Simulation summary

Pm-3m Ni3Si(111) on P63/mmc MoSe2(0001), fit 2
functional: r2SCAN+rVV10
shortest nearest-neighbor distance across the interface: 2.37 Å
interface dipole potential: 0.589 eV

P63/mmc Lu(0001) on P63/mmc WS2(0001)
functional: r2SCAN+rVV10
shortest nearest-neighbor distance across the interface: 2.65 Å
interface dipole potential: -1.21 eV

CoSi (100)/BiF3 (100) interface, lattice match 2
functional: r2SCAN+rVV10
shortest nearest-neighbor distance across the interface: 1.68 Å
interface dipole potential: -0.240 eV

TiAlN2 (110) [rock salt (100)]/B6O (10-11) interface
functional: r2SCAN+rVV10
shortest nearest-neighbor distance across the interface: 1.58 Å
interface dipole potential: -3.29 eV

TiSe2 (0001)/HfPdSn (110) interface
functional: r2SCAN+rVV10
shortest nearest-neighbor distance across the interface: 2.49 Å
interface dipole potential: 1.38 eV

Cu (100)/Bi12GeO20 (100) interface, lattice match 2
functional: r2SCAN+rVV10
shortest nearest-neighbor distance across the interface: 1.93 Å
interface dipole potential: 0.502 eV

BaNb7O9 (001)/BeO (10-10) interface
functional: r2SCAN+rVV10
shortest nearest-neighbor distance across the interface: 1.72 Å
interface dipole potential: -3.26 eV

P-3m1 Ta2C(0001) on P63/mmc Zr2N2S(0001)
functional: r2SCAN+rVV10
shortest nearest-neighbor distance across the interface: 2.10 Å
interface dipole potential: 1.00 eV